Simulation summary

compound; symmetry; theory; crystallographic density D_x [g cm⁻³]; ⟨d_NN⟩ [Å]; cell length a [Å]; average distance from the Zn site to its 4 nearest neighbors [Å]
BiZnCu; F-43m; DFT (PBEsol); 9.478; 2.679; 6.187; 2.679